1. monoclinic Sn2TeSe6 in C2/m, (40-1) facet, terminated by Se over Sn, from the bulk band edges: HSE06 ionization energy 5.72 eV
2. cubic ordered Mg0.25Hg0.75Te in P-43m, (100) facet, terminated by a half layer of Hg over 2 Te, from the bulk band edges: r²SCAN+rVV10 ionization energy 5.21 eV